Simulation summary

We ran GGA-PBE on rhombohedral SiGe7 (R3, rhombohedral) and found that its E_form is 0.15 eV per atom.